Calculated properties

r²SCAN predicts that a Zn atom (bonded to 4 O; 3.75 Å from the defect) at an O vacancy holding one H (charge +1; as H on metal; the missing O was bonded to 3 In; nearest metals In at 1.8 Å, In at 2.1 Å, In at 3.5 Å, In at 3.6 Å and In at 3.6 Å) in a-InZnO (In:Zn = 2:1) (remark: not checked against measurements; a learned potential made the glass; includes a lasting rearrangement of the glass; without the cell's charged background, about 0.2 eV higher per unit of positive charge; with the core hole its sign may differ) has an initial-state Zn 1s core-level shift (CLS) from the mean Zn binding energy in the defect-free film of -0.18 eV and an initial-state Zn 1s core-level binding energy shift relative to the same atom in the defect-free structure of -0.11 eV.
HSE06 predicts that O incorporated on the N sublattice paired with C incorporated on the Si sublattice in beta-silicon nitride (P6_3/m) (lowest formation energy configuration for each q) (remark: not checked against measurements) has a donor level (1+/0) above E_v of 3.25 eV, a pressure derivative of the (+1/0) level position above the valence-band maximum of 4 meV/GPa and a pressure derivative of the (+1/0) level depth below the conduction-band minimum of 10 meV/GPa.